Formula	Symmetry	Functional	Result
monoclinic Rb2SrSnBr6	#14	r2SCAN+rVV10	volume 36.6 Å³/atom
rhombohedral Sc4Au3Sn	#166	r2SCAN	electrons per atom (filled shells, Sn 5p) 3.5; band centre from the Fermi level (filled shells, Sn 5p) -2.58 eV